Simulation summary

r2SCAN on HSE06 geometries run on Si, substitutional Ag, charge 0, spin 1/2, about Cs symmetry, nucleus: Si with 4 Si at 2.35 to 2.36 Å, 6.71 Å from the atom with the most spin, mean of 2 alike (remark: not the lowest state that a search found; not HSE06's ground state; may be spin-contaminated; sensitive to the k-mesh; rough, as it's sensitive to the k-mesh; the isotropic part lacks core polarization) finished: isotropic hyperfine interaction with the ²⁹Si nucleus = -23.1 MHz, b(²⁹Si) (A∥ = a + 2b) = -4.00 MHz
PBEsol on HSE06 geometries run on quartz (SiO2) [P3221], N interstitial, charge -2, spin 1/2, about C1 symmetry, nucleus: Si with 4 O at 1.68 to 1.74 Å and 1 N at 1.76 Å, 1.76 Å from the atom with the most spin (remark: this charge is never the stable one; the isotropic part lacks core polarization) finished: isotropic hyperfine interaction with the ²⁹Si nucleus = 27.8 MHz, b(²⁹Si) (A∥ = a + 2b) = -3.11 MHz
hybrid DFT (HSE06) run on 4H-SiC [P63mc], P atom occupying a C lattice site paired with the C vacancy, 4H polytype, charge 0, spin 1/2, on the hexagonal site of C and the quasi-cubic site of C, about Cs symmetry, nucleus: Si with 3 C at 1.90 to 1.92 Å, with the most spin, mean of 2 alike (remark: this charge is never the stable one; the isotropic part lacks core polarization) finished: isotropic hyperfine interaction with the ²⁹Si nucleus = -269 MHz, b(²⁹Si) (A∥ = a + 2b) = -28.4 MHz
PBEsol on HSE06 geometries run on beta-Si3N4, C atom occupying a Si lattice site paired with the N vacancy, charge -2, spin 1/2, on the N site with 3 Si at a mean 1.74 Å, about C1 symmetry, nucleus: Si with 4 N at 1.72 to 1.73 Å, 2.59 Å from the atom with the most spin (remark: the isotropic part lacks core polarization) finished: isotropic hyperfine interaction with the ²⁹Si nucleus = -61.2 MHz, b(²⁹Si) (A∥ = a + 2b) = -3.57 MHz